Simulation summary

* K2LiSb (Cmcm), neutral Sb vacancy, 32-atom cell: PBEsol (remark: doubtful: the moment doesn't fit the electron count, so bands are partly filled on this k-mesh) total spin magnetic moment of the cell 0.501 μB, largest on-site spin moment 0.016 μB
* D024 TiPt3 (P6_3/mmc, #194), Rh(Ti) (site 2 of 2), on 1 of 12 sublattice sites: PBEsol (remark: doubtful: two programs disagree under PBEsol) total spin magnetic moment of the cell 1.277 μB, largest on-site spin moment 0.570 μB
* CsKNa2Te2 (P4mm, #99), neutral Va(K), supercell of 24 atoms: r²SCAN total spin magnetic moment of the cell 0.993 μB, largest on-site spin moment 0.134 μB
* Na3MoCl6 (P-31c), neutral Na vacancy (site 2 of 2), 40-atom cell: PBEsol total spin magnetic moment of the cell 11 μB, largest on-site spin moment 2.136 μB